Calculated properties

ordered Cd0.25Zn0.75Se [P-43m], at the lattice parameters of CdZn3S4
functional: DFT (PBEsol)
average high-frequency dielectric constant: 7.342
zero-frequency electronic refractive index (directional average): 2.710
ne − no: 0.000

ruthenium monosilicide (RuSi) [P63/mmc], initialized in the wurtzite phase
functional: DFT (PBEsol)
theoretical density: 6.433 g/cm3
mean nearest-neighbor separation: 2.328 Å
a-axis lattice constant: 4.032 Å
length of lattice vector c: 4.737 Å
shortest Ru–X distance (X any atom): 2.328 Å
observed: RuSi (cubic): density = 8.246 g/cm³

VW2 [Fmmm], under biaxial strain of +1.6% in the (001) plane
functional: r2SCAN meta-GGA
average DOS within approximately ±0.2 eV of the Fermi level: 0.536 states/eV per atom
Fermi velocity averaged over the Fermi surface: 6.256 10⁵ m/s

AgLiTaNbO6 [R3]
functional: r2SCAN meta-GGA
calculated minimum direct energy gap: 2.832 eV

Y2ScInN4 [R-3m]
functional: DFT (PBE)
formation enthalpy: -1.21 eV/atom

HgAlGaS4 [P2], +4.5% shear strain between [010] and [100]
functional: DFT (PBEsol)
mean nearest-neighbor separation: 2.305 Å
min. Hg–1NN distance: 2.528 Å
longest Hg–neighbour distance in the first coordination sphere: 2.555 Å

Fe2TaNbO8 [Imm2]
functional: SCAN
remark: not the ground state
calculated VBM–CBM gap: 1.28 eV

In2GaAlO6 [Cm], under biaxial strain of -3.6% in the (100) plane
functional: r2SCAN meta-GGA
total energy per atom referenced to zero strain: 21.41 meV/atom
mean biaxial stress (tension positive): -8.318 GPa

Na6CSe [P-6m2]
functional: DFT (PBEsol)
atomic volume: 22.5 Å³ per atom

TiHf2NbO8 [Pmmm], under biaxial strain of +1.2% in the (100) plane
functional: SCAN
maximum atom-resolved spin moment: 0.391 μ_B

CoCu [P-6m2], under biaxial strain of +2.25% in the (10-10) plane
functional: r2SCAN meta-GGA
average DOS within approximately ±0.2 eV of the Fermi level: 0.513 states/eV per atom
Fermi velocity averaged over the Fermi surface: 5.371 10⁵ m/s
electron spin polarization in an energy window around EF: -44.97 %
maximum atom-resolved spin moment: 1.881 μ_B

AlB3N4 [P-43m], +1.5% [111] uniaxial strain
functional: HSE06@PBE
calculated VBM–CBM gap: 4.94 eV

Sr2BiNbO6 [I4/m], at the lattice parameters of Ba2BiNbO6
functional: DFT (PBEsol)
calculated VBM–CBM gap: 2.23 eV

Ba2ZrTiO6 [P4mm], under biaxial strain of -3% in the (110) plane
functional: DFT (PBEsol)
total energy per atom referenced to zero strain: 25.23 meV/atom
mean biaxial stress (tension positive): -10.61 GPa

B2 MgAg [Pm-3m]
functional: DFT (PBE)
remark: without LO-TO splitting
top zone-centre optical mode: 196 cm⁻¹

PbSi5C2Ge4 [Pm]
functional: DFT (PBEsol)
theoretical density: 5.078 g/cm3
mean nearest-neighbor separation: 2.163 Å
a-axis lattice constant: 7.422 Å
unit cell dimension b: 3.062 Å
length of lattice vector c: 9.560 Å
lattice parameter β (conventional cell): 94.63 degrees